First-principles data

rMS-RPBEl gives Al₅PdFe₄ in P4/mmm a net magnetic moment μ of 0.2 μB per atom.
rVV10 gives C₆H₁₂CuN₂O₈ in P1̄ a net magnetic moment μ of 0.0 μB per atom.